Computed values

r2SCAN meta-GGA run on Co4NiCu in P3m1 finished: calculated VBM–CBM gap = 0.00 eV